crystal; symmetry; method; formation energy from the elements [eV per atom]
C13H19NO2; P-1; r2SCAN+rVV10; -0.2